r²SCAN gives Cu$_2$ZnIn$_2$S$_5$ (Cm) a length of lattice vector a of 20.26 angstrom, a unit-cell parameter b of 3.911 angstrom, a lattice parameter c of 5.476 angstrom, a calculated density of 4.630 g/cc, an average nearest-neighbor distance of 2.336 angstrom and an interaxial angle β in the conventional cell of 105.7 °.
r²SCAN gives K4SiGeP4 (I222) (-2% uniaxial strain along [001]) a length of lattice vector a of 6.218 angstrom, a unit-cell parameter b of 6.932 angstrom, a lattice parameter c of 12.76 angstrom, a calculated density of 2.302 g/cc, an average nearest-neighbor distance of 2.683 angstrom and a shortest Ge–neighbor distance in the first coordination shell of 2.346 angstrom.
HSE gives Rb$_2$Zn$_2$OS$_2$ (C2/m) a length of lattice vector a of 12.08 angstrom, a unit-cell parameter b of 3.946 angstrom, a lattice parameter c of 7.697 angstrom, a calculated density of 4.038 g/cc, an average nearest-neighbor distance of 2.333 angstrom and an interaxial angle β in the conventional cell of 121.1 °.
r²SCAN predicts that SnGe$_3$Si$_6$ (Imm2) (-1.5% biaxial strain in the (100) plane) has a length of lattice vector a of 3.996 angstrom, a unit-cell parameter b of 3.907 angstrom, a lattice parameter c of 27.71 angstrom, a calculated density of 3.877 g/cc, an average nearest-neighbor distance of 2.389 angstrom and a shortest Ge–neighbor distance in the first coordination shell of 2.377 angstrom.